First-principles data

LaCu$_6$In$_6$ in #12, Sn dopant on an In site ($\mathrm{Sn_{In}}$) (site 2 of 3), substituted fraction x = 1/12 by r2SCAN → DOS within ~0.4 eV of E$_F$ 0.270 states/eV per atom
Ca$_3$FeN$_3$ in #176, neutral N-site vacancy ($\mathrm{V_{N}}$), 28-site supercell by r2SCAN+rVV10 → DOS within ~0.4 eV of E$_F$ 0.239 states/eV per atom, spin polarisation of the electronic states near the Fermi level 18.74 %, M$_{tot}$ per cell 0.766 μ_B, highest spin magnetic moment among all atomic sites 2.548 μ_B